## Ag1 Co4 Nb2 Ti1 (space group C2/m, monoclinic)
WC results
density of electronic states g(E) within roughly 0.4 eV on either side of the Fermi level: 0.873 states/eV per atom
electron spin polarization in an energy window around EF: 10.49 %
max. atomic spin moment ms: 0.847 Bohr magnetons

## PtCuAl6 (space group Pmmm), neutral Cu vacancy, 32-atom cell
DFT-PBEsol results
density of electronic states g(E) within roughly 0.4 eV on either side of the Fermi level: 0.390 states/eV per atom

## KSmS2 (space group R-3m), Ce substituting for Sm, 1 in 7
DFT-PBEsol results
density of electronic states g(E) within roughly 0.4 eV on either side of the Fermi level: 1.562 states/eV per atom
electron spin polarization in an energy window around EF: 95.76 %
M_tot per cell: 31 Bohr magnetons
max. atomic spin moment ms: 5.264 Bohr magnetons

## Cu2 Mn1 Ni1 (space group I-4m2, tetragonal), neutral Cu-on-Ni antisite (CuNi), 32-atom supercell
DFT-PBEsol results
density of electronic states g(E) within roughly 0.4 eV on either side of the Fermi level: 0.465 states/eV per atom
electron spin polarization in an energy window around EF: -4.78 %
M_tot per cell: 31.7 Bohr magnetons
max. atomic spin moment ms: 3.386 Bohr magnetons

## C6 Ti5 Zr1 (space group P4/mmm, tetragonal), N substitutional on C (NC) (site 3 of 4), 1-in-24 replacement
DFT-PBEsol results
density of electronic states g(E) within roughly 0.4 eV on either side of the Fermi level: 0.168 states/eV per atom

## F6 Hg1 Na1 Rb2 (space group I4/m, tetragonal), Cs substitutional on Rb (CsRb), doped with 10% cesium
DFT-HSE06 results
remark: doubtful: the average over energy may be far from the value at the Fermi level itself, and can even change the other way
density of electronic states g(E) within roughly 0.4 eV on either side of the Fermi level: 0.279 states/eV per atom

## Cu6 Ga6 Y1 (space group C2/m, monoclinic)
SOGGA11 results
density of electronic states g(E) within roughly 0.4 eV on either side of the Fermi level: 0.260 states/eV per atom

## C1 Hf1 N4 Zr4 (space group I4mm, tetragonal), Pb substitutional on Zr (PbZr) (site 3 of 4), 1-in-20 replacement
OFR2 results
density of electronic states g(E) within roughly 0.4 eV on either side of the Fermi level: 0.280 states/eV per atom

## MoReSn2S8 (space group P1), In substituting for Sn (site 1 of 2), 1 in 6
DFT-HSE06 results
density of electronic states g(E) within roughly 0.4 eV on either side of the Fermi level: 0.229 states/eV per atom

## C1 Co2 (space group Pnnm, orthorhombic)
DFT-PBEsol results
density of electronic states g(E) within roughly 0.4 eV on either side of the Fermi level: 1.030 states/eV per atom

## BaPd2PSb (space group Fmmm), Se substituting for P, 1 in 6
DFT (LDA) results
density of electronic states g(E) within roughly 0.4 eV on either side of the Fermi level: 0.429 states/eV per atom

## Co3 Cu4 Ni3 (space group P3m1, trigonal)
DFT-HSE06 results
density of electronic states g(E) within roughly 0.4 eV on either side of the Fermi level: 0.333 states/eV per atom
electron spin polarization in an energy window around EF: -31.10 %
max. atomic spin moment ms: 2.155 Bohr magnetons

## Ba7 Bi3 O2 (space group I4/mmm, tetragonal), neutral Bi-site vacancy (VBi) (9-fold site), 24-atom supercell
DFT-HSE06 results
density of electronic states g(E) within roughly 0.4 eV on either side of the Fermi level: 0.526 states/eV per atom

## C15 TiCo2 (space group Fd-3m, cubic), Hf substitutional on Ti (HfTi), 1-in-8 replacement
DFT-PBEsol results
density of electronic states g(E) within roughly 0.4 eV on either side of the Fermi level: 1.377 states/eV per atom

## Au6 Cd1 Mg9 (space group P-6, hexagonal), dopants on nearby sites
HSE12s results
density of electronic states g(E) within roughly 0.4 eV on either side of the Fermi level: 0.291 states/eV per atom

## C1 N4 Nb3 Ta2 (space group P-6m2, hexagonal), Mo substitutional on Nb (MoNb) (site 2 of 2), 1-in-12 replacement
mBEEF results
density of electronic states g(E) within roughly 0.4 eV on either side of the Fermi level: 0.237 states/eV per atom

## Nb4InGaB2 (space group P-6m2)
vdW-DF3-opt1 results
density of electronic states g(E) within roughly 0.4 eV on either side of the Fermi level: 0.343 states/eV per atom

## Al1 Au3 Sr2 Zn4 (space group P-4m2, tetragonal), neutral Sr-site vacancy (VSr), 30-atom supercell
DFT-r2SCAN results
density of electronic states g(E) within roughly 0.4 eV on either side of the Fermi level: 0.394 states/eV per atom

## Ag2 Cu3 (space group P4/nmm, tetragonal), Zn substitutional on Ag (ZnAg) (13-fold site), 1-in-16 replacement
DFT-r2SCAN results
density of electronic states g(E) within roughly 0.4 eV on either side of the Fermi level: 0.284 states/eV per atom

## Ge2 Sb1 Se3 Y6 (space group P-1, triclinic)
DFT-PBEsol results
density of electronic states g(E) within roughly 0.4 eV on either side of the Fermi level: 0.235 states/eV per atom

## O4 Ta1 Ti1 (space group Cmm2, orthorhombic)
DFT-PBEsol results
density of electronic states g(E) within roughly 0.4 eV on either side of the Fermi level: 0.445 states/eV per atom
electron spin polarization in an energy window around EF: 33.25 %
max. atomic spin moment ms: 0.534 Bohr magnetons

## PdAuAgIn (space group I-4m2), Ni substituting for Pd, 1 in 8
DFT-PBEsol results
density of electronic states g(E) within roughly 0.4 eV on either side of the Fermi level: 0.371 states/eV per atom

## Ge5 Ta8 (space group R-3m, rhombohedral), Si substitutional on Ge (SiGe) (12-fold site), 1-in-10 replacement
DFT-PBEsol results
density of electronic states g(E) within roughly 0.4 eV on either side of the Fermi level: 0.596 states/eV per atom

## Pt3 S1 Se3 Te2 (space group P1, triclinic), I substitutional on Te (ITe) (site 1 of 2), 1-in-8 replacement
DFT-HSE06 results
density of electronic states g(E) within roughly 0.4 eV on either side of the Fermi level: 0.247 states/eV per atom